[LDA] tetragonal AgCuTl₂Cl₆ (100) [I4/mmm, tetragonal], film thickness 10.3 Å: work function = 6.65 eV
[rSCAN] orthorhombic Ca₄TeSF₄ [Cmmm, orthorhombic] (remark: doubtful: it includes the strain energy of another functional's geometry): energy of mixing from Ca2TeF2 and Ca2SF2 in the I4/mmm structure = 23.70 meV/atom
[LMBJ] BeCd3S4 [P-43m], Bi substituting for S, 1 in 16: net spin moment of the cell = 1 μB, largest spin moment on one atom = 0.337 μB
[PBEsol] orthorhombic AuAg₄Al [Cmmm, orthorhombic] (remark: without LO-TO splitting): highest zone-center phonon = 202 cm⁻¹
[r²SCAN] CaAuMgZnGa [C2]: density of states within about 0.4 eV of the Fermi level = 0.432 states/eV per atom, shear modulus (Hill average) = 21.71 GPa, Young's modulus (Hill average) = 58.11 GPa, energy of mixing from CaAuZn2Ga and CaAuMg2Ga in the I4mm structure = -9.870 meV/atom, Poisson's ratio (Hill average) = 0.338, longitudinal speed of sound in a polycrystal = 3.722 km/s
[MGGAC] orthorhombic MoW₂O₈ [Amm2, orthorhombic], N_O center (site 2 of 6), 6.25% N substitution: density of states within about 0.4 eV of the Fermi level = 0.185 states/eV per atom
[optB88-vdW] NbRu3 [I4/mmm], (100) surface, 5.8 Å film: work function = 4.77 eV
[PET-OMAD-S (machine-learned potential)] Sc2Zn [Pnma], (100) surface, 9.2 Å film: surface energy = 1.45 J/m²
[r²SCAN-L] Fe8S4TeSe3 [I4mm] (remark: doubtful: it includes the strain energy of another functional's geometry): energy of mixing from Fe2SSe and Fe2STe in the P4mm structure = 0.749 meV/atom
[N12] monoclinic Li₇Mg₅Ni₄Ag₂ [Cm, monoclinic] (remark: doubtful: it includes the strain energy of another functional's geometry): energy of mixing from Mg6Ni2Ag and Li6Ni2Ag in the P-3m1 structure = -7.412 meV/atom
[PET-OMAD-S (machine-learned potential)] monoclinic SrCaYAgSe₄ [P2/m, monoclinic]: bulk modulus = 54 GPa
[MS1] hexagonal K₄MgCdSn₂ [P6̄m2, hexagonal], Sr_K center (next to 4 K, 3 Mg and 4 Sn), on 1 of 16 sublattice sites: computed gap between filled and empty levels = 0.000 eV
[r²SCAN+D3(BJ)] Ag2ZnSiTe4 [I-42m], Sb substituting for Si, 1 in 5 (remark: doubtful: it includes the strain energy of another functional's geometry): substitution energy = 0.74 eV
[r²SCAN] tetragonal TiNiAl₅ [P4/mmm, tetragonal], Pt_Ni center, on 1 of 4 sublattice sites: density of states within about 0.4 eV of the Fermi level = 0.436 states/eV per atom
[rev-vdW-DF2] Pb4CdTe5 [C2/m], Sn substituting for Pb (site 2 of 2), 1 in 12 (remark: doubtful: it includes the strain energy of another functional's geometry): substitution energy = 0.30 eV
[PBEsol] cinnabar cadmium telluride [P3₁21, trigonal], W_Cd center, on 1 of 12 sublattice sites (remark: doubtful: the moment doesn't fit the electron count, so bands are partly filled on this k-mesh): computed gap between filled and empty levels = 0.000 eV
[vdW-DF] rhombohedral SnSi₄C₅ [R3m, rhombohedral], P_Si center (site 1 of 4), 6.25% P substitution: computed widest gap near the Fermi level = 0.673 eV, computed gap between filled and empty levels = 0.000 eV
[PBEsol] monoclinic HfPtSi [P2₁/m, monoclinic], neutral Va_Pt center (next to 6 Hf, 2 Pt and 4 Si), 36-site supercell, all Δμ = 0 relative to the elemental phases: formation energy = 3.08 eV
[HSE06] tetragonal Ge₆Si₃C [I4̄m2, tetragonal], B_C center, on 1 of 5 sublattice sites: substitution energy = -1.34 eV
[PBEsol] rhombohedral Rb₃SbF₆ [R3, rhombohedral], Sn_Sb center, on 1 of 4 sublattice sites: lattice constant a = 6.762 Å, lattice constant c = 15.78 Å, mean distance from the doped site to its 6 nearest neighbours = 2.152 Å, change in volume per atom = -0.199 %
[LDA (VWN)] monoclinic CdGeBr₄ [C2/m, monoclinic] (remark: doubtful): hole mass (harmonic mean over directions) = 1.107 m_e
[TM] orthorhombic MgHgSe₂ (100) [Pna2₁, orthorhombic], film thickness 7.4 Å: ionization energy = 5.87 eV
[PET-OMAD-S (machine-learned potential)] rhombohedral Sc₂SbTe [R3̄m, rhombohedral], neutral Va_Sc center, 28-site supercell, all Δμ = 0 relative to the elemental phases: formation energy = 1.77 eV
[r²SCAN+D3(BJ)] tetragonal NbW₃ [P4₂/mmc, tetragonal], neutral W_Nb center, Nb-rich case, periodic cell with 32 atoms: formation energy = 0.02 eV